DFT results

## tetragonal AgFeI4 (I-4)
r2SCANh results
remark: not the ground state
maximum spin magnetic moment on a single atom: 3.775 μ_B

## tetragonal Ba3Hf2O7 (I4/mmm), vanadium dopant on a hafnium site, 1 in 4
r²SCAN results
maximum spin magnetic moment on a single atom: 0.977 μ_B

## trigonal Mo2Se2Te4V (P3m1)
rVV10 results
maximum spin magnetic moment on a single atom: 1.096 μ_B

## RbRuF6 (rubidium hexafluororuthenate(V)), film with its surfaces parallel to the (11-20) planes, about 8 Å thick, with Cl for the outermost F
GGA-PBEsol results
maximum spin magnetic moment on a single atom: 1.612 μ_B